DFT results

Compound; Space group; Functional; Result
Ca2O6PdSn; P21/c; r2SCAN; "nearest-neighbour Pd–O distance 2.01 angstrom; nearest-neighbour Sn–O distance 2.05 angstrom; nearest-neighbour Ca–O distance 2.31 angstrom"
InZn4Zr5; P4/mmm; r2SCAN; "nearest-neighbour Zr–Zn distance 2.87 angstrom; nearest-neighbour Zr–In distance 3.10 angstrom"